Computed values

According to r²SCAN+rVV10, the ligand transfer F* + AlCl(CH3)2 → Cl* + AlF(CH3)2, which hands Cl to a top Si atom (originally bonded to 3 O and 1 F) on α-cristobalite SiO<sub>2</sub>(101) with 4.9 F atoms per nm² (1.63 nm² surface cell) has a ZPVE correction to the adsorption energy before reaction of 0.03 eV and a ΔE<sub>ZPE</sub> for the reaction, from isolated reactants to isolated products of -0.02 eV. According to r²SCAN+rVV10, the reaction Al(CH3)3(g) → Al(CH3)2* + CH3* (dissociative adsorption) at two neighbouring top atoms (bare C and bare C) on otherwise H-covered 4H-SiC(000-1) (0.98 nm² cell) has a change in zero-point energy on adsorption, before reaction of 0.00 eV and a ΔZPE of reaction (separated reactants → product) of 0.17 eV. At the r²SCAN+rVV10 level, the reaction Si3H8(g) → Si3H7* + H* (dissociative adsorption) at two neighbouring rebonded atoms at a step's foot (bare Si and bare Si) on otherwise H-passivated Si(001)-2×1 surface with rebonded SB steps (4.73 nm² surface cell) shows a change in zero-point energy on adsorption, before reaction of 0.00 eV and a ΔZPE of reaction (separated reactants → product) of 0.05 eV. At the r²SCAN+rVV10 level, the reaction SiMe3(NMe2) → SiMe3* + NMe2* (dissociative adsorption) on bare hexagonal La2O3(0001) (1.20 nm² surface cell) shows a change in zero-point energy on adsorption, before reaction of -0.01 eV and a ΔZPE of reaction (separated reactants → product) of 0.00 eV.